Calculated properties

* Sr2ZrRuO6 (space group C2/m): GGA-PBE (remark: doubtful: it includes the strain energy of another functional's geometry) formation energy from the elements -2.56 eV per atom
* Pb2Bi2Te5 (space group R3m): SCAN (remark: doubtful: it includes the strain energy of another functional's geometry) formation energy from the elements -0.23 eV per atom; vs lab value: Pb2Bi2Te5 (P-3m1): formation enthalpy -0.259 eV/atom